| crystal | space group | system | theory | remark | γ_surf [J/m^2] |
|---|---|---|---|---|---|
| rhombohedral AlAg3(11-20) surface | R-3m, rhombohedral | 4.3 Å film | DFT-LDA | doubtful: it includes the strain energy of another functional's geometry | 1.35 |
| tetragonal BeNaP(100) surface | P4/nmm, tetragonal | 13.1 Å film | r2SCAN meta-GGA | - | 0.61 |
| orthorhombic ordered Hg0.4Zn0.6Se(100) surface | Imm2, orthorhombic | 8.2 Å film | r2SCAN meta-GGA | - | 0.30 |
| monoclinic In2Cu2Sb(100) surface | C2/m, monoclinic | 4.3 Å film | DFT-LDA | doubtful: it includes the strain energy of another functional's geometry | 0.75 |